Simulation summary

According to LAK on r²SCAN geometries, an O atom (bonded to 3 In and 1 Ga at 2.02 to 2.29 Å) in a-InGaZnO₄ obtained at a quenching rate of 3 K ps⁻¹ (undefected host, quenched structure no. 8) (remark: such values missed their lab check; a learned potential made the glass) has a C_Q (e²qQ/h) of ¹⁷O of 2.99 MHz.